First-principles data

## A-type lanthanum sesquioxide, W substitutional on La (WLa)
r²SCAN results
remark: this charge state isn't settled
distance between W and its nearest neighbor O in the -2 charge state: 1.91 angstrom
distance of the W atom from the lattice site, charge -2: 0.59 angstrom